DFT results

r2SCAN run on RuSi (Pm-3m), Brᵢ center, bromine in its most stable position, adjacent to 2 Si and 4 Ru, with off-site displacement of host Si finished: shortest Br-Si distance = 2.20 Å, shortest Br-Ru distance = 2.45 Å, distance of Br from the nearest ideal Si site (a vacated one) = 1.46 Å